Computed values

An Al–O defect pair (Al_{B}–O_{N}) in h-BN in P63/mmc, hexagonal (at the measured lattice, charge 0, spin 1/2, about Cs symmetry, nucleus: N with 3 B at 1.45 to 1.51 Å and 1 Al at 2.26 Å, 1.51 Å from the atom with the most spin) was studied in r2SCAN on HSE06 geometries, where its CQ(¹⁴N) equals 0.82 MHz and its spin density integrated over the atom's Voronoi cell equals 0.087 electrons.
Al-site vanadium in wurtzite AlN (charge +1, spin 1/2, about Cs symmetry, nucleus: N with 1 V at 1.91 Å and 3 Al at 1.92 to 1.93 Å, 1.91 Å from the atom with the most spin, mean of 3 alike) was studied in r2SCAN on HSE06 geometries (remark: sensitive to the k-mesh), where its CQ(¹⁴N) equals -0.45 MHz and its spin density integrated over the atom's Voronoi cell equals 0.007 electrons.